First-principles data

1. trigonal elemental selenium in P3_221: MACE-MPA-0 (machine-learned potential) (remark: doubtful: it includes the strain energy of another functional's geometry) energy relative to the C2/m structure -103.9 meV/atom